Task: estimate the r2SCAN+rVV10 result for the (10-14) surface of SnGe4Se5 in R3m.
Answer: γ_surf 0.44 J/m2